Calculated properties

Formula & Space group & System & Method & Remark & Result & measured \\
\hline
TiMoCo$_{2}$Si$_{2}$ & Pmc2$_{1}$, #26 & - & PBEsol & - & length of lattice vector a 3.598 Å; unit-cell parameter b 6.876 Å; cell length c 6.036 Å; crystallographic density D$_{x}$ 7.070 g cm⁻³; average nearest-neighbor distance 2.350 Å; shortest bond length from Mo to its first coordination sphere 2.532 Å & - \\
NbSe$_{2}$ & - & sheet, +2% uniaxial strain along the shortest lattice vector, other dimensions fixed & PET-OMAD-S (machine-learned potential) & - & E$_{strain}$ 2.833 meV/atom; 2D uniaxial stress σ (positive in tension) 1.315 N/m & - \\
Hf$_{3}$Ge$_{3}$N$_{8}$ & R3, #146 & - & GLLB-SC & - & conduction-band effective mass 0.33 mₑ & - \\
MoSe2 & - & sheet & PBEsol & - & reciprocal of the direction-averaged inverse hole effective mass 0.620 mₑ & - \\
In$_{2}$O$_{3}$ & R$\bar{3}$, #148 & - & PBE+D3 & - & E$_{form}$ -1.51 eV per atom & In2O3 (Ia-3): formation enthalpy -221.5 kcal/mol (298 K) \\
MnCdSn$_{2}$O$_{6}$ & R3, #146 & - & PBE & - & total magnetic moment per atom 0.50 μB/atom & - \\
VCrB$_{7}$C & Pm, #6 & biaxially strained by +1.5% in the (001) plane & PBEsol & - & cell volume per atom 7.5 Å³/atom & - \\
CSi2 & P3m1 & - & PBEsol & - & K$_{0}$ 142 GPa & - \\
Ba2ZrPbO6 & Fm-3m & - & HSE06@PBE & - & calculated min. direct gap 3.677 eV & - \\
CoPd & Pm$\bar{3}$m, #221 & - & SevenNet-l3i5 (machine-learned potential) & - & cell volume per atom 13.8 Å³/atom & - \\
Co$_{2}$NiCu$_{2}$ & R3m, #160 & - & PBEsol & - & total magnetic moment per atom 0.71 μB/atom & - \\
Ga$_{2}$ScB$_{3}$N$_{6}$ & P3m1, #156 & - & PBE & - & E$_{form}$ -0.49 eV per atom & - \\
Sr$_{2}$HfTiO$_{6}$ & P4/mmm, #123 & +0.5% axial strain in the [110] direction & PBEsol & - & E$_{strain}$ 0.278 meV/atom; longitudinal stress in uniaxial tension (+) or compression (−) 1.585 GPa & - \\
BaCaRuO$_{4}$ & I4mm, #107 & (001) plane strained biaxially by -3%, remaining dimensions unchanged & PBEsol & - & average nearest-neighbor distance 2.087 Å; shortest bond length from Ru to its first coordination sphere 1.874 Å; maximum distance from Ru to its first-shell neighbors 2.161 Å & - \\
ordered AlSe$_{0.5}$S$_{0.5}$ & R3m, #160 & - & PBE+D3(BJ) & - & second-order elastic constant C$_{13}$ 9.44 GPa; second-order elastic constant C$_{33}$ 36.23 GPa; second-order elastic constant C$_{44}$ 9.00 GPa & - \\
zinc blende GeC & F$\bar{4}$3m, #216 & biaxially strained by +1% in the (001) plane & PBEsol & without LO-TO splitting & highest Γ-point phonon frequency 651 cm-1 & - \\
Pt$_{4}$Pd & C2/m, #12 & - & PBE & - & cell volume per atom 15.6 Å³/atom & - \\
VSnO4 & Pnc2 & - & PBE & - & total magnetic moment per atom 0.17 μB/atom & - \\
CoNiSi4 & C2/m & +3% biaxial strain in the (001) plane & LDA & doubtful: the average over energy may be far from the value at the Fermi level itself, and can even change the other way & near-Fermi-level density of states (DOS, window half-width ≈ 0.4 eV) 0.204 states/eV per atom & - \\
Pd$_{3}$Nb$_{2}$Se$_{8}$ & Pbam, #55 & -1.2% axial strain in the [100] direction & PBEsol & - & length of lattice vector a 10.60 Å; unit-cell parameter b 15.09 Å; cell length c 3.547 Å; crystallographic density D$_{x}$ 6.655 g cm⁻³; average nearest-neighbor distance 2.467 Å; shortest bond length from Se to its first coordination sphere 2.421 Å & - \\
La2ScInO6 & Fm-3m & - & PBEsol & - & conduction-band effective mass 0.70 mₑ & - \\
ZrSSe & P3m1, #156 & - & optB88-vdW & - & lowest optical phonon frequency at Γ (imaginary shown as negative) 109.9 cm-1 & - \\
ordered In$_{0.5}$Ga$_{0.5}$N & P3m1, #156 & biaxially strained by +1% in the (0001) plane & PBEsol & - & E$_{strain}$ 2.090 meV/atom; average in-plane normal stress (+ tensile, − compressive) 2.906 GPa & - \\
Cs2Pb2Cl3I3 & P-4m2 & - & PBE & - & conduction-band effective mass 0.51 mₑ & - \\
AlMoCo$_{6}$ & P$\bar{6}$m2, #187 & biaxially strained by +0.8% in the (11$\bar{2}$0) plane & PBE & - & length of lattice vector a 5.102 Å; cell length c 4.132 Å; crystallographic density D$_{x}$ 8.560 g cm⁻³; average nearest-neighbor distance 2.495 Å; shortest bond length from Mo to its first coordination sphere 2.523 Å; maximum distance from Mo to its first-shell neighbors 2.563 Å & - \\
Nb3VO8 & C222 & - & PBE & doubtful: it includes the strain energy of another functional's geometry & E$_{form}$ -2.42 eV per atom & - \\
ZrHfNbN3 & Imm2 & - & PBEsol & - & E$_{form}$ -1.74 eV per atom & - \\
zinc blende ZnTe & - & (001) plane strained biaxially by +2.25%, remaining dimensions unchanged & PBEsol & - & E$_{strain}$ 8.803 meV/atom; average in-plane normal stress (+ tensile, − compressive) 2.253 GPa & - \\
wurtzite AlN & - & -1.5% axial strain in the [11$\bar{2}$0] direction & PBE & - & calculated min. direct gap 4.097 eV & unstrained AlN (hexagonal, P63mc): band gap 6.3 eV \\
RuCoNi & I4mm, #107 & - & PET-OMat-S (machine-learned potential) & - & E$_{form}$ 0.14 eV per atom & - \\
TiTaSiGe & Pmmm, #47 & - & rev-vdW-DF2 & without LO-TO splitting & highest Γ-point phonon frequency 360 cm-1 & - \\
ordered CdSe$_{0.5}$Te$_{0.5}$ & P3m1, #156 & - & Stillinger-Weber (force field) & - & second-order elastic constant C$_{44}$ 22.52 GPa; Poisson's ratio ν$_{H}$ in the Hill approximation 0.281; longitudinal sound velocity v$_{l}$ (polycrystalline) 3.701 km s⁻¹; S-wave velocity of the polycrystalline material 2.042 km s⁻¹; Debye temperature from elastic wave velocities 216.3 K & - \\